First-principles data

r²SCAN gives Sc$_3$BC$_4$ (space group Immm) a calculated band gap E$_g$ of 0.00 eV. r2SCAN+rVV10 predicts that OsC2O2Cl2 (space group C2/c) has a density of 4.19 g/cm3, an energy relative to competing phases of -34 meV/atom and a cohesion energy of 5.49 eV/atom. PBE gives cubic RhLiO$_2$ an E$_f$ of -1.21 eV/atom. r2SCAN+rVV10 gives SnBr$_4$ (space group P2$_1$/c) a modulus of elasticity in shear of 5 GPa and an elastic modulus (E) of 13 GPa. r2SCAN+rVV10 gives PbICl (space group P-62m) a modulus of elasticity in shear of 9.7 GPa and an elastic modulus (E) of 26.9 GPa. PBE predicts that V$_3$Sc$_2$C$_5$ (space group C2/m) has a magnetic moment per atom of 0.00 μB/atom. PBE predicts that W9P (space group P4/nmm) has a mean atomic volume of 15.8 Å³/atom. r2SCAN+U predicts that ordered Rb$_{0.5}$K$_{0.5}$VF$_3$ (space group P6$_3$/mmc) has a maximum local moment m$_{max}$ of 2.22 μB, a spontaneous magnetization of 0.00 T and an energy of the lowest non-ferromagnetic order relative to the ferromagnetic state of -88 meV per magnetic atom.